First-principles data

HISS+SOC gives ZnAu2Al in P63/mmc (on the lattice of MgAu2Al) a theoretical bandgap energy of 0.0 eV.
SCAN predicts that ordered Hf1.5Ti0.5Rh in P4mm (-2.25% isotropic strain within the (001) plane) has a volume per atom of 17 Å3/atom.
DFT (r2SCAN) predicts that ordered MgHf0.5Ti0.5O3 in R3 (-1.5% axial strain in the [0001] direction) has a theoretical smallest direct gap of 4.209 eV.
DFT (r2SCAN) gives MnZrCa2O6 in Fm-3m (using the Sr2ZrMnO6 cell parameters) a largest atomic spin magnetic moment of 2.608 μB.